DFT (r2SCAN) run on TiFeSb (Pnma), (112) surface finished: work function φ = 4.5 eV
DFT (r2SCAN) run on RuAl3Ge2(110) surface (Pbcn, no. 60) finished: work function φ = 4.4 eV
DFT (PBEsol) run on Hf5Ge3B(21-30) surface (P6_3/mcm, no. 193) finished: work function φ = 4.4 eV
DFT (r2SCAN) run on Zr2O2Te(20-21) surface (P-3m1, no. 164) finished: work function φ = 3.9 eV
DFT (PBEsol) run on Ti5Ge4(121) surface (Pnma, no. 62) finished: work function φ = 4.3 eV
DFT (r2SCAN) run on Ru3Zn2Al2 (I4/mmm), (001) surface finished: work function φ = 3.9 eV
DFT (r2SCAN) run on Mn2CoSn(100) surface (Imm2, no. 44) finished: work function φ = 3.9 eV
DFT (r2SCAN) run on Ti2Mo2Ru(215) surface (I4/mmm, no. 139) finished: work function φ = 3.8 eV